First-principles data

| Compound | Space group | Case | Functional | Remark | Result | lab value |
|---|---|---|---|---|---|---|
| cubic ordered Al0.75Ga0.25N | Pm-3m | +2.25% (001) biaxial strain | DFT-PBEsol | - | density ρ 4.865 g/cm^3; avg. NN distance rNN 2.012 Å; minimum distance from N to its nearest neighbors 2.012 Å; longest N–neighbour distance in the first coordination sphere 2.094 Å; strain along the (001) plane normal -1.719 % | - |
| tetragonal Ge3 Hf1 O9 Sn2 | P4mm | - | rVV10 | - | density ρ 6.181 g/cm^3; avg. NN distance rNN 2.087 Å; unit cell dimension a 4.057 Å; lattice parameter c 12.69 Å; avg. 1NN shell distance (Sn site) 1.971 Å | - |
| rhombohedral Cd | R-3m | - | DFT-r2SCAN | - | density ρ 8.513 g/cm^3; avg. NN distance rNN 3.036 Å; unit cell dimension a 3.261 Å; lattice parameter c 7.144 Å; shortest Cd nearest-neighbor distance 3.036 Å | Cd (γ): density 8650 kg/m³, or 8.65 g/cm³ |
| monoclinic S6 Sn1 Zn4 | Cc | - | DFT-PBEsol | - | density ρ 4.063 g/cm^3; avg. NN distance rNN 2.356 Å; unit cell dimension a 11.86 Å; unit-cell edge length b 7.003 Å; lattice parameter c 11.84 Å; lattice parameter β (conventional cell) 107.8 deg | - |
| orthorhombic Ca1 O4 Zn3 | Amm2 | - | DFT-r2SCAN | - | density ρ 4.742 g/cm^3; avg. NN distance rNN 1.997 Å; unit cell dimension a 3.367 Å; unit-cell edge length b 6.837 Å; lattice parameter c 9.134 Å | - |
| tetragonal O5 Ta2 | I4/mmm | - | DFT (LDA) | - | density ρ 5.656 g/cm^3; avg. NN distance rNN 1.897 Å; unit cell dimension a 5.215 Å; lattice parameter c 9.540 Å; shortest Ta nearest-neighbor distance 1.876 Å | O5 Ta2 (phase not stated): density 8.2 g/cm³ (given as specific gravity) |
| cubic RbPbI3 | Pm-3m | - | DFT-PBE | - | density ρ 4.292 g/cm^3; avg. NN distance rNN 3.458 Å; unit cell dimension a 6.387 Å; average distance from the Rb site to its 12 nearest neighbors 4.516 Å | - |
| trigonal Al3 N1 Sb2 | P3m1 | - | DFT-r2SCAN | - | density ρ 4.161 g/cm^3; avg. NN distance rNN 2.292 Å; unit cell dimension a 3.961 Å; lattice parameter c 9.940 Å; average distance from the Sb site to its 4 nearest neighbors 2.591 Å | - |
| filled skutterudite LaRu4P12 | - | +0.5% [001] uniaxial strain | DFT-r2SCAN | - | density ρ 5.736 g/cm^3; avg. NN distance rNN 2.358 Å; minimum distance from Ru to its nearest neighbors 2.364 Å; longest Ru–neighbour distance in the first coordination sphere 2.370 Å; average strain perpendicular to the loading direction -0.122 % | - |
| Sr2SnTiO6 | P4/mmm | - | DFT-PBEsol | - | density ρ 5.752 g/cm^3; avg. NN distance rNN 2.123 Å; unit cell dimension a 3.989 Å; lattice parameter c 7.943 Å; average distance from the Sn site to its 6 nearest neighbors 2.016 Å | - |
| tetragonal O2 Sn1 Sr1 | P4mm | - | DFT-PBEsol | - | density ρ 5.838 g/cm^3; avg. NN distance rNN 2.255 Å; unit cell dimension a 4.109 Å; lattice parameter c 4.016 Å; average distance from the Sr site to its 4 nearest neighbors 2.444 Å | - |
| WS2 | P21/c | - | DFT-PBEsol | - | density ρ 8.204 g/cm^3; avg. NN distance rNN 2.351 Å; unit cell dimension a 6.088 Å; unit-cell edge length b 5.965 Å; lattice parameter c 6.173 Å; lattice parameter β (conventional cell) 116.4 deg | WS2 (hexagonal, P63/mmc): density 7.55 g/cm³ (x-ray) |
| tetragonal Ca1 H1 Mg1 N1 | I-4m2 | - | DFT-r2SCAN | - | density ρ 2.469 g/cm^3; avg. NN distance rNN 2.248 Å; unit cell dimension a 4.640 Å; lattice parameter c 9.920 Å; average distance from the H site to its 4 nearest neighbors 2.337 Å | - |
| tetragonal C1 Na1 P1 Ti2 | P4mm | - | DFT-PBEsol | - | density ρ 2.870 g/cm^3; avg. NN distance rNN 2.232 Å; unit cell dimension a 4.011 Å; lattice parameter c 5.816 Å; avg. 1NN shell distance (Na site) 2.481 Å | - |
| trigonal Bi1 Ga1 N3 Y1 | P3m1 | - | DFT (LDA) | - | density ρ 8.667 g/cm^3; avg. NN distance rNN 2.296 Å; unit cell dimension a 3.342 Å; lattice parameter c 8.113 Å; average distance from the Bi site to its 6 nearest neighbors 2.519 Å | - |
| tetragonal Cr1 N2 V1 | P4/mmm | - | DFT-PBEsol | doubtful | density ρ 6.421 g/cm^3; avg. NN distance rNN 2.033 Å; unit cell dimension a 2.886 Å; lattice parameter c 4.067 Å; average distance from the V site to its 6 nearest neighbors 2.038 Å | - |
| cubic Bi1 Hf2 K1 O6 | Fm-3m | - | DFT-r2SCAN | - | density ρ 8.490 g/cm^3; avg. NN distance rNN 2.216 Å; unit cell dimension a 8.186 Å; average distance from the K site to its 12 nearest neighbors 2.894 Å | - |
| orthorhombic Al1 Zn1 | Cmmm | - | DFT-PBEsol | - | density ρ 4.835 g/cm^3; avg. NN distance rNN 2.635 Å; unit cell dimension a 2.635 Å; unit-cell edge length b 5.035 Å; lattice parameter c 4.782 Å; average distance from the Zn site to its 10 nearest neighbors 2.755 Å | - |
| cubic H1 O2 Tl1 | Pa-3 | - | DFT-PBEsol | - | density ρ 9.347 g/cm^3; avg. NN distance rNN 1.482 Å; unit cell dimension a 5.525 Å; average distance from the Tl site to its 6 nearest neighbors 2.288 Å | - |
| tetragonal Fe1 O2 Zn1 | P4/mmm | - | DFT-PBEsol | - | density ρ 6.451 g/cm^3; avg. NN distance rNN 1.990 Å; unit cell dimension a 3.746 Å; lattice parameter c 2.811 Å; average distance from the Zn site to its 8 nearest neighbors 2.342 Å | - |
| tetragonal Ba1 Ge1 O2 S1 | P4/mmm | - | DFT-PBEsol | - | density ρ 5.819 g/cm^3; avg. NN distance rNN 2.275 Å; unit cell dimension a 4.102 Å; lattice parameter c 4.648 Å; average distance from the Ge site to its 4 nearest neighbors 2.051 Å | - |
| monoclinic ordered MgS0.8Se0.2 | Cm | - | DFT-r2SCAN | - | density ρ 2.348 g/cm^3; avg. NN distance rNN 2.459 Å; unit cell dimension a 13.39 Å; unit-cell edge length b 4.038 Å; lattice parameter c 9.890 Å; lattice parameter β (conventional cell) 119.6 deg | - |
| tetragonal Pd1 Pt1 W6 | P4/mmm | - | DFT-PBE | - | density ρ 18.41 g/cm^3; avg. NN distance rNN 2.816 Å; unit cell dimension a 3.990 Å; lattice parameter c 7.960 Å; average distance from the W site to its 14 nearest neighbors 2.985 Å | - |
| α-Sn | Fd-3m | - | DFT-PBEsol | - | density ρ 5.654 g/cm^3; avg. NN distance rNN 2.829 Å; unit cell dimension a 6.534 Å; average distance from the Sn site to its 4 nearest neighbors 2.829 Å | density 5.765 g/cm³ (gray tin), a = 6.491 Å (α, diamond, 298 K) |